formula  space group  functional  remark  formation energy [eV per atom]  experiment
pyrophanite (MnTiO3)  R-3  GGA-PBEsol  -  -2.49  formation enthalpy = -1358 kJ/mol (trigonal, 298 K)
ordered Hf0.25Zr0.75Si  Pmmn  GGA-PBEsol  -  -0.62  -
PbSi4C3Ge2  R3m  LDA  doubtful: it includes the strain energy of another functional's geometry  0.13  -
Sn2STe  P4/mmm  PET-MAD-S 1.6 (machine-learned potential)  -  -0.27  -